TiZrSnS2Se4 [Cm] / rVV10 (remark: doubtful: the cell and its end members may not have kept one structure) / energy relative to the composition-weighted average of TiSn2S2Se4 and TiZr2S2Se4 in their C2/m forms: 9.146 meV per atom
SrCaNCl [P-3m1] / PET-OMat-S (machine-learned potential) / frequency of the lowest Γ-point optical mode (negative values denote imaginary frequencies): 51.92 cm^-1
SrYAgSe3 [Cmcm] / LDA / hole effective mass (harmonic mean over directions): 0.341 m_0
WMoRu2 [P4/mmm] / PBEsol / B_0: 316 GPa
Ga5P3Se3 [Pmm2] / r2SCAN / frequency of the lowest Γ-point optical mode (negative values denote imaginary frequencies): 48.85 cm^-1 / average lattice thermal conductivity at 300 K: 12.47 W/m-K / directionally averaged lattice thermal conductivity at 300 K without isotope scattering: 13.13 W/m-K
thallium cobalt trichloride [P63/mmc], -1.6% biaxial strain parallel to (10-10) / TM / theoretical bandgap energy: 0.0 eV
Ir2PtZn4 [Cmmm] / r2SCAN+SOC / volume per atom: 15 Å³/atom
VB [I41/amd] / PBEsol / ρ_ab (phonon-limited, 300 K): 12.53 μΩ-cm / phonon-limited electrical resistivity ρ_c at 300 K: 11.72 μΩ-cm / electron-phonon mass enhancement parameter λ: 0.205 / electronic mean free path at T = 300 K: 11.78 nm; vs measured: VB (Cmcm): resistivity = 35 μΩ cm (293 K); VB (CrB type, Cmcm): resistivity = 35 μΩ cm
MgTlO6I [P312], pressure: 4 GPa / MACE-MPA-0 (machine-learned potential) / volume per atom: 12 Å³/atom
Sn3Ge6Si [R3m] / r2SCAN / lattice parameter a: 4.192 Å / lattice constant c: 51.40 Å / ρ: 5.222 g/cm³ / average nearest-neighbor distance: 2.495 Å
Mg3Pb4S7 [R-3m], +2.25% strain applied along the [0001] axis / r2SCAN / E(ε) − E(0): 3.190 meV per atom / σ (uniaxial, tension positive): 2.011 GPa
Sc2RuCo3 [R-3m] / HSE06 / frequency of the lowest Γ-point optical mode (negative values denote imaginary frequencies): 159.6 cm^-1
TaNbPd3 [Cmcm] / PBEsol / volume per atom: 16 Å³/atom
LiSnF3 [R3m], at the lattice parameters of LiGeF3 / r2SCAN / average nearest-neighbor distance: 1.957 Å
HfGaSb [P4/nmm] / r2SCAN+SOC / theoretical bandgap energy: 0.0 eV
InGaSb2 [Cm] / PBEsol+D3(BJ) / theoretical bandgap energy: 0.0 eV; vs measured: Ga0.5In0.5Sb (alloy, F-43m): band gap = 0.34 eV